{"formula": "MoNiB2", "sg": "Pnma", "case": "(001)-oriented surface, d_slab = 8.9 Å", "xc": "HSE06 hybrid DFT", "remark": "doubtful: it includes the strain energy of another functional's geometry", "specific surface energy [J m-2]": 2.2}
{"formula": "YTi2Ga2", "sg": "I4/mmm", "case": "(100)-oriented surface, d_slab = 8.0 Å", "xc": "r2SCAN meta-GGA", "specific surface energy [J m-2]": 1.7}
{"formula": "Ti5AlSb2", "sg": "I4/mcm", "case": "(101)-oriented surface, d_slab = 6.9 Å", "xc": "HISS", "remark": "doubtful: it includes the strain energy of another functional's geometry", "specific surface energy [J m-2]": 1.8}
{"formula": "YCo4Sn2Ge4", "sg": "I-42m", "case": "(001) surface, 12.5 Å film", "xc": "DFT (PBEsol)", "specific surface energy [J m-2]": 1.4}
{"formula": "Zn2SnSiN4", "sg": "Pmn2_1", "case": "(110)-oriented surface, d_slab = 8.4 Å", "xc": "r2SCAN meta-GGA", "specific surface energy [J m-2]": 1.7}
{"formula": "RhAuSn2", "sg": "P-3m1", "case": "(10-10)-oriented surface, d_slab = 10.8 Å", "xc": "PET-OMAD-S (machine-learned potential)", "specific surface energy [J m-2]": 0.9}
{"formula": "HfAuIn", "sg": "I4/mmm", "case": "(110) surface, 7.2 Å film", "xc": "SOGGA", "remark": "doubtful: it includes the strain energy of another functional's geometry", "specific surface energy [J m-2]": 1.3}
{"formula": "Sr3Mg2Al4", "sg": "C2/m", "case": "(110) surface, 8.8 Å film", "xc": "HISS", "remark": "doubtful: it includes the strain energy of another functional's geometry", "specific surface energy [J m-2]": 0.5}